- 4H-SiC (P63mc), interstitial N, net spin 1 μB at charge 0 and 0 μB at charge -1, in a metastable form at charge -1: HISS (remark: such values missed their lab check) emission width at 0 K (hole capture at charge -1) 0.56 eV
- nitrogen substituting for oxygen in amorphous InGaZnO4 generated with a cooling rate of 270 K/ps, O site with d(O–Zn) = 1.93 Å and d(O–In) = 2.06, 2.13 Å in the defect-free cell: r2SCAN meta-GGA (remark: a learned potential made the glass; not checked against measurements, and a related check on crystals missed; a single hole may be bound too weakly; one site in one model; includes a lasting rearrangement of the glass) effective correlation energy U 1.14 eV
- TiO2:Dy,H (rutile, 1 Dy_Ti + 1 H_i in 8 f.u.), space group P1, fully optimized lattice, most stable atomic arrangement found: r2SCAN+rVV10 (remark: not checked against measurements) mean bond length of Ti 1.936 Å, shortest bond of Ti 1.843 Å, effective coordination number of Ti 5.4, largest displacement of Ti from its ideal site 0.28 Å, mean bond length of Dy 2.209 Å, shortest bond of Dy 2.176 Å
- SiH3(NMe2) adsorbed on a free monolayer of MoS2, with one top S in 16 missing, coverage 0.72 per nm², intact: ωB97M-V//r2SCAN+rVV10 (remark: not checked against measurements) adsorption energy (negative if bound) -0.56 eV